Calculated properties

lanthanum nickel oxide LaNiO3 [#167], point defect Li_Ni, substituted fraction x = 1/8 | r²SCAN+rVV10 (remark: doubtful: it includes the strain energy of another functional's geometry) | substitution energy -2.33 eV
EuPd3 [Pm-3m], (111) surface, 7.1 Å film | HSE06 hybrid DFT | net magnetization 1.72 μB per atom
Mg6Y2Zr intermetallic [#191], neutral point defect Zr_Y, 27-atom cell, μi = μi(pure element) | HSE06 hybrid DFT (remark: doubtful: it includes the strain energy of another functional's geometry) | defect formation energy 0.53 eV
Nb4Co4Si3Ge [#215] | MACE-MPA-0 (machine-learned potential) | modulus of rigidity (Hill average) 82.91 GPa | isotropic Young's modulus in the Voigt–Reuss–Hill (VRH) scheme 218.2 GPa | maximum zone-centre phonon frequency ω_max of the modelled cell 299.0 cm⁻¹ | NbCoGe–NbCoSi mixing energy (F-43m endmembers as reference) 2.752 meV per atom | Hill-averaged Poisson ratio 0.316 | longitudinal sound velocity vl (polycrystalline) 6.694 km s⁻¹
Y3Ag3Si2Ge [#189] | MACE-MPA-0 (machine-learned potential) | average volume per atom 20.5 Å3/atom
BaCaMg2Bi4 intermetallic [#74] | SevenNet-0 (machine-learned potential) | transverse elastic wave velocity in the polycrystal 1.145 km s⁻¹ | elastic Debye temperature θD 118.9 K
LaCuS2 [P21/c], Cd substituting for Cu, 25% Cd | r2SCAN meta-GGA | a 6.580 Å | cell parameter along the b axis 7.464 Å | c-axis length 7.248 Å | average distance from the dopant site to its 5 nearest neighbors 2.693 Å | atomic volume change ΔΩ/Ω0 6.020 %
VCo3Ni4 intermetallic [#139] | DFT (PBEsol) | density of states within about 0.2 eV of the Fermi energy 1.142 states/eV per atom | spin polarisation near the Fermi level -43.89 % | modulus of rigidity (Hill average) 119.6 GPa | isotropic Young's modulus in the Voigt–Reuss–Hill (VRH) scheme 307.6 GPa | C11 339.1 GPa | C12 204.3 GPa
Cu2NiSnO4 [P2/m], Co substituting for Cu (site 2 of 2), 12.5% Co | HSE06 hybrid DFT | calculated largest gap near EF 1.072 eV | calculated occupied-unoccupied gap 1.072 eV | net spin magnetization integrated over the cell 10 μ_B | maximum spin magnetic moment on a single atom 2.009 μ_B
Ca3Hf2TiIr3Ga3 [#44] | TM | calculated Eg 0.81 eV
RhPt3Al4 [R3] | MS-B86bl | density of states within about 0.4 eV of the Fermi energy 0.415 states/eV per atom
barium gold aluminum silicide Ba2Au2Al6Si3 [#107], neutral point defect V_Si (site 2 of 3), 26-atom cell, μi = μi(pure element) | vdW-DF2 (remark: doubtful: it includes the strain energy of another functional's geometry) | defect formation energy 0.06 eV
Mg6In8Ga intermetallic [#148], (0001) facet, film thickness 12.2 Å | HSE12 | calculated Eg 0.00 eV
Ti2Ni9Zn [P4/mmm], neutral Zn vacancy, 48-atom cell, from the pure elements | DFT (PBEsol) | defect formation energy 2.67 eV
Ba3InSe4Cl [#140], neutral point defect V_Cl, 36 atoms/cell | r2SCAN meta-GGA (remark: doubtful: the cell's symmetry or starting geometry may have kept it from a lower structure) | net spin magnetization integrated over the cell 0.251 μ_B | maximum spin magnetic moment on a single atom 0.009 μ_B
Mg2Cd3S3Te2(11-20) slab [#160], film thickness 6.4 Å | WC (remark: doubtful: it includes the strain energy of another functional's geometry) | specific surface energy 0.43 J/m2
Ga2Al4P3As3 [Pm], neutral Al vacancy (site 1 of 4), 24-atom cell, from the pure elements | PET-OMat-S+D3(BJ) (machine-learned potential) | defect formation energy 4.28 eV
Ba2Y2LiCuSe6 [#6] | DFT (PBEsol) | electron effective mass 0.49 m₀
gallium aluminum telluride GaAl2Te3 [#12] | rVV10 | compression modulus 24 GPa
palladium tin germanide Pd5SnGe [#123], point defect Mg_Sn, substituted fraction x = 1/4 | r2SCAN meta-GGA | a 4.007 Å | c-axis length 6.974 Å | average distance from the dopant site to its 12 nearest neighbors 2.825 Å | atomic volume change ΔΩ/Ω0 -0.633 %
Ru4Ni intermetallic [#71], (010) facet, film thickness 3.7 Å | DFT (PBEsol) | density of states within about 0.2 eV of the Fermi energy 1.775 states/eV per atom
LaIrAl6 intermetallic [#123], neutral point defect Al_i, 32-atom cell, μi = μi(pure element) | SevenNet-l3i5 (machine-learned potential) | defect formation energy -0.25 eV
AgHg2AlSe4 [I-42m], (100) surface, 12.0 Å film | HSE06 hybrid DFT | specific surface energy 0.28 J/m2
Ni5Cu6 intermetallic [#12], (001) facet, film thickness 10.7 Å | MS-PBEl (remark: doubtful: it includes the strain energy of another functional's geometry) | specific surface energy 2.22 J/m2
Ga3Bi [P4mm], Si substituting for Ga (next to 4 Bi and 4 Ga), 1 in 24 | DFT (PBEsol) | density of states within about 0.4 eV of the Fermi energy 0.442 states/eV per atom
BaPt3 intermetallic [#166], (11-20) facet, film thickness 9.1 Å | HSE06 hybrid DFT | density of states within about 0.2 eV of the Fermi energy 0.534 states/eV per atom
barium cobalt sulfide BaCo2S3 [#63] | HSE06 hybrid DFT | maximum spin magnetic moment on a single atom 2.431 μ_B
Pt4AgZn5 intermetallic [#123] | HSE06 hybrid DFT (remark: doubtful: it includes the strain energy of another functional's geometry) | formation energy from the elements -0.59 eV per atom
Fe4Co8In3Ga intermetallic [#221] | r2SCAN meta-GGA | mass per unit volume 9.064 g/cm^3 | average distance from each atom to its closest neighbor 2.505 Å | a 5.879 Å | mean bond length at the Ga site for 8-fold coordination 2.464 Å | mean bond length at the In site for 8-fold coordination 2.574 Å
zirconium iron nickel silicide ZrFeNiSi2 [#119] | DFT (PBEsol) (remark: without LO-TO splitting) | highest-frequency Γ mode without LO–TO splitting 509 cm⁻¹
titanium molybdenum antimonide Ti2MoSb [#123], (110) facet, film thickness 9.6 Å | r²SCAN+SOC | specific surface energy 1.33 J/m2
B1 InSe, point defect Ru_In, substituted fraction x = 1/16 | PET-OMat-S (machine-learned potential) | substitution energy 0.89 eV